SOGGA predicts that monoclinic ordered Bi2Sn0.5Si0.5O5 in Cm (remark: doubtful: it includes the strain energy of another functional's geometry) has an energy relative to the composition-weighted average of Bi2SnO5 and Bi2SiO5 in their Cmc21 forms of 8.471 meV/atom.